Calculated properties

formula; symmetry; functional; remark; result
Hf2Sb; I4/mmm; hybrid DFT (HSE06); doubtful: it includes the strain energy of another functional's geometry; formation energy from the elements -0.48 eV per atom
Mn3PtNi4; Cmmm; vdW-DF-C09; -; "DOS within ~0.4 eV of EF 1.081 states/eV per atom; spin polarisation near the Fermi level 27.53 %; largest local spin magnetic moment μ_spin 3.494 μB"